First-principles data

free-standing fluorite (Fm-3m) CeO₂(111) slab with 5 cation layers, 3 × (O → 2 F) per face per cell, cell area 51 Å²; r2SCAN+rVV10 (remark: not checked against measurements); layer-averaged cation Bader charge (cation layer 1 from the surface, mean of top and bottom): 2.48 e; layer-averaged cation Bader charge (cation layer 2 from the surface, mean of top and bottom): 2.39 e; layer-averaged cation Bader charge (cation layer 3 from the surface, mean of top and bottom): 2.39 e
a free-standing (101) film of 3 cation layers cut from tetragonal (P42/nmc) Hf0.5Zr0.5O2, indexed on a 3.6 × 3.6 × 5.2 Å cell, Hf and Zr in alternate planes, with 4 × (O replaced by 2 F) on each face per 45 Å² cell; r2SCAN+rVV10 (remark: not checked against measurements; it may have no barrier to the lower form; only metastable); cation Bader charge averaged over cation layer 1 (layer 1 at the face with the higher vacuum level): 2.73 e; cation Bader charge averaged over cation layer 2 (layer 1 at the face with the higher vacuum level): 2.69 e; cation Bader charge averaged over cation layer 3 (layer 1 at the face with the higher vacuum level): 2.73 e
free-standing α-PbO₂-type (Pbcn) SnO₂(001) slab with 6 cation layers, 3 HF adsorbed per side per 54 Å², (2×1) surface unit cell, indices of the 4.7 × 5.7 × 5.2 Å bulk cell; r2SCAN+rVV10 (remark: not checked against measurements); layer-averaged cation Bader charge (cation layer 1 from the surface, mean of top and bottom): 2.60 e; layer-averaged cation Bader charge (cation layer 2 from the surface, mean of top and bottom): 2.59 e; layer-averaged cation Bader charge (cation layer 3 from the surface, mean of top and bottom): 2.59 e
freestanding HfO₂ membrane with (100) faces and 6 cation layers, derived from the centrosymmetric Pbcn polymorph, Miller indices referred to a 4.9 × 5.7 × 5.2 Å cell, under -3% biaxial strain, clean surfaces; r2SCAN+rVV10 (remark: not checked against measurements; it may have no barrier to the lower form; only metastable); cation Bader charge averaged over cation layer 1 (layer 1 at the face with the higher vacuum level): 2.59 e; cation Bader charge averaged over cation layer 2 (layer 1 at the face with the higher vacuum level): 2.65 e; cation Bader charge averaged over cation layer 3 (layer 1 at the face with the higher vacuum level): 2.65 e; cation Bader charge averaged over cation layer 4 (layer 1 at the face with the higher vacuum level): 2.66 e; cation Bader charge averaged over cation layer 5 (layer 1 at the face with the higher vacuum level): 2.65 e; cation Bader charge averaged over cation layer 6 (layer 1 at the face with the higher vacuum level): 2.56 e
free-standing 6-cation-layer (011̄1) slab of hexagonal P-3m1 La₂O₃, 3 NH₃ adsorbed per side per 55 Å², (2×1) surface unit cell, indices of the 3.9 × 3.9 × 6.1 Å bulk cell; r2SCAN+rVV10 (remark: not checked against measurements); layer-averaged cation Bader charge (cation layer 1 from the surface, mean of top and bottom): 2.10 e; layer-averaged cation Bader charge (cation layer 2 from the surface, mean of top and bottom): 2.08 e; layer-averaged cation Bader charge (cation layer 3 from the surface, mean of top and bottom): 2.08 e